DFT results

According to DFT-r2SCAN, a Co dopant on a Si site in fluorite-type nickel disilicide (1 in every 32 substituted) has an electronic density of states near the Fermi level (within about 0.4 eV) of 0.265 states/eV per atom. At the DFT-r2SCAN level, LaIr2GeP in P4/nmm shows an electronic density of states near the Fermi level (within about 0.4 eV) of 0.492 states/eV per atom. According to DFT-PBEsol, tetragonal Y<sub>10</sub>FeNiTe<sub>8</sub> in P4/m, #83 has an electronic density of states near the Fermi level (within about 0.4 eV) of 0.688 states/eV per atom and a frequency of the highest optical mode at Γ in the computed cell of 191.6 cm-1. According to HSE12s, rhombohedral Mg<sub>5</sub>Al<sub>9</sub> in R-3m, #166 has an electronic density of states near the Fermi level (within about 0.4 eV) of 0.370 states/eV per atom. At the vdW-DF-cx level, orthorhombic TaNbMo<sub>2</sub>S<sub>8</sub> in Pmm2, #25 shows an electronic density of states near the Fermi level (within about 0.4 eV) of 0.356 states/eV per atom. According to DFT-PBEsol, a Pb dopant on an Al site in rhombohedral La<sub>2</sub>PtAl<sub>3</sub> in R-3m, #166 (1 in every 12 substituted) has an electronic density of states near the Fermi level (within about 0.4 eV) of 0.594 states/eV per atom. According to DFT-r2SCAN, La4SbSe3 in Pmmm has an electronic density of states near the Fermi level (within about 0.4 eV) of 0.547 states/eV per atom. According to DFT-r2SCAN, a W dopant on a Pd site in tetragonal TaPd in P4/nmm, #129 (doped with 6.25% tungsten) has an electronic density of states near the Fermi level (within about 0.4 eV) of 0.553 states/eV per atom. At the HISS level, neutral antisite La on the Pd sublattice (5-fold site) in tetragonal La<sub>2</sub>Pd<sub>3</sub>AlSi<sub>4</sub> in P-4m2, #115 (periodic cell with 30 atoms) shows an electronic density of states near the Fermi level (within about 0.4 eV) of 0.307 states/eV per atom. According to HSE12s, Sn substituting for In in Sc10In3Te3 in P-62m (1 in 6) has an electronic density of states near the Fermi level (within about 0.4 eV) of 0.629 states/eV per atom. At the DFT-r2SCAN level, cubic Lu<sub>8</sub>CNO<sub>6</sub> in Fm-3m, #225 shows an electronic density of states near the Fermi level (within about 0.4 eV) of 0.255 states/eV per atom and a formation energy referenced to the Pm-3m phases of Lu<sub>4</sub>NO<sub>3</sub> and Lu<sub>4</sub>CO<sub>3</sub> of -4.286 meV atom⁻¹. According to rev-vdW-DF2, a Pd dopant on an Au site in monoclinic Zr<sub>2</sub>AuAl<sub>2</sub> in C2/m, #12 (doped with 25% palladium) has an electronic density of states near the Fermi level (within about 0.4 eV) of 0.682 states/eV per atom. According to DFT-PBEsol, triclinic Sc<sub>4</sub>Ta<sub>2</sub>B<sub>3</sub>C in P1, #1 has an electronic density of states near the Fermi level (within about 0.4 eV) of 0.651 states/eV per atom, an arithmetic mean of the Voigt and Reuss shear moduli of 67.81 GPa, a Young's modulus (Voigt–Reuss–Hill average) of 170.4 GPa, a formation energy referenced to the C2/c phases of Sc<sub>2</sub>TaC<sub>2</sub> and Sc<sub>2</sub>TaB<sub>2</sub> of -2.948 meV atom⁻¹, a Poisson's ratio (Hill) of 0.256 and a polycrystalline longitudinal sound velocity of 5.724 km/s. According to HSEsol, ScZrIn in P63/mmc has an electronic density of states near the Fermi level (within about 0.4 eV) of 0.956 states/eV per atom. According to DFT-HSE06, a neutral Al vacancy (next to 4 Al, 4 Nb and 4 Ni) in NbMoNi2Al4 in P-4m2 (32-atom cell) has an electronic density of states near the Fermi level (within about 0.4 eV) of 0.571 states/eV per atom. At the DFT-r2SCAN level, Pb substituting for Sn in YRh2Sn in P4/mmm (1 in 8) shows an electronic density of states near the Fermi level (within about 0.4 eV) of 0.571 states/eV per atom. At the HISS level, a Mg dopant on a Ti site in trigonal TiNbSi in P31m, #157 (1 in every 9 substituted) shows an electronic density of states near the Fermi level (within about 0.4 eV) of 0.347 states/eV per atom. At the DFT-PBEsol level, neutral antisite Au on the Ni sublattice in tetragonal NiAu<sub>4</sub>Cu<sub>2</sub> in I4/mmm, #139 (periodic cell with 28 atoms) shows an electronic density of states near the Fermi level (within about 0.4 eV) of 0.411 states/eV per atom. According to DFT-PBEsol, a neutral N interstitial in Ca2PtAu in Fm-3m (32-atom cell) has an electronic density of states near the Fermi level (within about 0.4 eV) of 0.408 states/eV per atom. According to r2SCAN+rVV10, a Pt dopant on a Pd site in trigonal TiPdTe<sub>4</sub> in P-3m1, #164 (1 in every 4 substituted) has an electronic density of states near the Fermi level (within about 0.4 eV) of 0.562 states/eV per atom. At the v2-sregTM level, tetragonal Ta<sub>2</sub>Pt in I4/mcm, #140 shows an electronic density of states near the Fermi level (within about 0.4 eV) of 0.744 states/eV per atom. According to DFT-PBEsol, orthorhombic V<sub>6</sub>W<sub>5</sub>Mo in Immm, #71 has an electronic density of states near the Fermi level (within about 0.4 eV) of 0.856 states/eV per atom. According to DFT-PBEsol, orthorhombic W<sub>2</sub>Ru<sub>4</sub>IrPt in Amm2, #38 has an electronic density of states near the Fermi level (within about 0.4 eV) of 0.568 states/eV per atom, an arithmetic mean of the Voigt and Reuss shear moduli of 208.1 GPa, a Young's modulus (Voigt–Reuss–Hill average) of 520.9 GPa, a frequency of the highest optical mode at Γ in the computed cell of 249.8 cm-1, a formation energy referenced to the Cmcm phases of WRu<sub>2</sub>Ir and WRu<sub>2</sub>Pt of -2.885 meV atom⁻¹ and a Poisson's ratio (Hill) of 0.252. At the DFT (LDA) level, a P atom occupying a S lattice site (site 2 of 2) in GaY₄AsS₂ in P2/m, no. 10 (1 in every 8 substituted) shows an electronic density of states near the Fermi level (within about 0.4 eV) of 0.373 states/eV per atom.